DFT results

tetragonal GaCuMg4 in I422, no. 97, ε_biax = +0.8% in the (110) plane by r²SCAN (remark: doubtful) -> energy relative to the unstrained cell 0.694 meV/atom
trigonal ordered TiSnS3.5Se0.5 in P3m1, no. 156 by PET-OMAD-S+D3(BJ) (machine-learned potential) -> energy of formation -0.96 eV/atom